DFT results

Calculations on Fe1 Mn1 Pd1 Si1 [F-43m] with PW91 yield a net magnetic moment μ of 1.22 μ_B/atom. With EAM (force field), we obtain for Al3 Ni1 [Pm-3m] a volume of 13.7 A^3/atom.